- InGaNAs in R3m, (11-20) surface, 5.6 Å film: DFT-PBEsol ionisation energy 4.88 eV
- WMoS4 in Cmm2, sheet, 4 layers: DFT (LDA) ionisation energy 5.55 eV
- Sr4HgPb2 in R-3m, (0001) surface, 9.2 Å film: DFT-PBEsol ionisation energy 2.65 eV
- CsS<sub>3</sub>(010) surface in P-1, No. 2, film 9.1 angstroms in thickness: hybrid DFT (HSE06) ionisation energy 4.75 eV